DFT results

DD-PBE0 on HSE06 geometries gives an Al substitutional on Si next to a F substitutional on O (Al_Si–F_O) in hafnium orthosilicate (I41/amd, #141) (charge +1, spin 1/2, about C1 symmetry, nucleus: F with 1 Al at 1.73 Å and 2 Hf at 2.19 to 2.48 Å, part of the defect, 2.78 Å from the atom with the most spin) an isotropic ¹⁹F hyperfine coupling constant of -1.05 MHz, an anisotropic ¹⁹F hyperfine constant b (A∥ = a + 2b) of 8.27 MHz and a ∫(ρ↑ − ρ↓) dV over the atom's Voronoi cell of 0.002 electrons.
HSE06 gives a Zn substitutional on Ga next to an interstitial F atom (Zn_Ga–F_i) in gallium(III) nitride (charge -1, spin 1/2, about Cs symmetry, nucleus: F with 1 Zn at 1.96 Å, 1 N at 2.19 Å and 2 Ga at 2.20 Å, part of the defect, 2.19 Å from the atom with the most spin) (remark: in a test radical the isotropic part was over 25% off the all-electron value) an isotropic ¹⁹F hyperfine coupling constant of 261 MHz and an anisotropic ¹⁹F hyperfine constant b (A∥ = a + 2b) of 139 MHz.
r²SCAN on HSE06 geometries predicts that F on O's site next to F on O's site in HfO2 (Pca21) (charge -1, spin 1/2, on the O site with 3 Hf at a mean 2.10 Å and the O site with 4 Hf at a mean 2.18 Å, about C1 symmetry, nucleus: F with 3 Hf at 2.19 to 2.35 Å, 1 F at 2.24 Å and 3 O at 2.40 to 2.47 Å, part of the defect, 5.13 Å from the atom with the most spin) (remark: this charge is never the stable one; the electron may be partly the host's own; in a test radical the isotropic part was over 25% off the all-electron value) has an isotropic ¹⁹F hyperfine coupling constant of -0.69 MHz and an anisotropic ¹⁹F hyperfine constant b (A∥ = a + 2b) of -0.61 MHz.
DD-PBE0 on HSE06 geometries predicts that a vanadium substitutional on Si next to an interstitial F atom in 4H-silicon carbide (4H polytype, charge -2, spin 1, on the hexagonal site of Si, about Cs symmetry, nucleus: F with 2 Si at 1.86 Å and 1 V at 1.92 Å, part of the defect, 1.92 Å from the atom with the most spin) has an isotropic ¹⁹F hyperfine coupling constant of -3.11 MHz, an anisotropic ¹⁹F hyperfine constant b (A∥ = a + 2b) of 5.94 MHz and a ∫(ρ↑ − ρ↓) dV over the atom's Voronoi cell of 0.036 electrons.
r²SCAN on HSE06 geometries predicts that F on O's site next to La on Zr's site in ZrSiO4 (I41/amd) (charge +1, spin 1/2, about C1 symmetry, nucleus: F with 1 Si at 1.65 Å, 1 La at 2.41 Å and 1 Zr at 2.48 Å, part of the defect, 5.44 Å from the atom with the most spin) (remark: the defect's images may have set the spin's place; in a test radical the isotropic part was over 25% off the all-electron value) has an isotropic ¹⁹F hyperfine coupling constant of -0.25 MHz and an anisotropic ¹⁹F hyperfine constant b (A∥ = a + 2b) of 0.40 MHz.
DD-PBE0 on HSE06 geometries predicts that a B substitutional on Mg next to a F substitutional on O (B_Mg–F_O) in magnesia (charge +1, spin 1/2, about Cs symmetry, nucleus: F with 5 Mg at 2.00 to 2.20 Å, part of the defect, 2.75 Å from the atom with the most spin) has an isotropic ¹⁹F hyperfine coupling constant of 364 MHz, an anisotropic ¹⁹F hyperfine constant b (A∥ = a + 2b) of 29.3 MHz and a ∫(ρ↑ − ρ↓) dV over the atom's Voronoi cell of 0.047 electrons.
DD-PBE0 on HSE06 geometries gives a N substitutional on O next to an interstitial F atom (N_O–F_i) in monoclinic zirconium dioxide (P21/c, #14) (charge -1, spin 1/2, on the O site with 3 Zr at a mean 2.09 Å, about C1 symmetry, nucleus: F with 1 N at 2.16 Å, 3 Zr at 2.23 to 2.54 Å and 3 O at 2.36 to 2.47 Å, part of the defect, 2.16 Å from the atom with the most spin) (remark: this charge is never the stable one) an isotropic ¹⁹F hyperfine coupling constant of 516 MHz, an anisotropic ¹⁹F hyperfine constant b (A∥ = a + 2b) of 147 MHz and a ∫(ρ↑ − ρ↓) dV over the atom's Voronoi cell of 0.082 electrons.
HSE06 gives F on O's site next to a vacancy of Ge in α-quartz GeO2 (P3121) (charge 0, spin 1/2, about C1 symmetry, nucleus: F with 1 Ge at 1.71 Å, part of the defect, 2.91 Å from the atom with the most spin) (remark: in a test radical the isotropic part was over 25% off the all-electron value) an isotropic ¹⁹F hyperfine coupling constant of -0.95 MHz and an anisotropic ¹⁹F hyperfine constant b (A∥ = a + 2b) of 3.00 MHz.